| Formula | Space group | Functional | Density of states within about 0.4 eV of the Fermi energy [states/eV per atom] |
|---|---|---|---|
| WMo2VSe8 | Pm, no. 6 | PBE+D3(BJ) | 0.358 |